Computed values

1. ZrGeTe (P4/nmm): HSE06 + spin-orbit coupling undoped conductivity σ divided by scattering time τ at 300 K 260 ×10¹⁸ per Ω m s, undoped conductivity σ divided by scattering time τ at 600 K 250 ×10¹⁸ per Ω m s, undoped conductivity σ divided by scattering time τ at 900 K 250 ×10¹⁸ per Ω m s